Computed values

crystal & case & theory & remark & total on-site magnetic moment of the departing fragment's atoms at 23.04 fs [Bohr magnetons] & total on-site magnetic moment of the departing fragment's atoms at 47.04 fs [Bohr magnetons] & total on-site magnetic moment of the departing fragment's atoms at 77.04 fs [Bohr magnetons] & total on-site magnetic moment of the departing fragment's atoms at 116.04 fs [Bohr magnetons] & total on-site magnetic moment of the departing fragment's atoms at 167.04 fs [Bohr magnetons] & total on-site magnetic moment of the departing fragment's atoms at 229.57 fs [Bohr magnetons] \\
\hline
reconstructed bare monoclinic HfO$_2$(001) with O then replaced by 2 F at 8.5 per nm² & recoil ejection of HfF from the surface, HfF given 6.349 eV along the outward surface normal as one unit, bound by 1 Hf-O and 5 Hf-F bonds, Hf 1.57 Å beneath the top atom, 1.06 nm² cell, T = 0 K, one MD run, leaving fragment counted as the kicked atoms and any ligands that stayed on them, without those that detached & r²SCAN molecular dynamics & may be off, as the trajectory didn't conserve energy well & 0.00 & 0.00 & 0.00 & 0.00 & 0.00 & 0.00 \\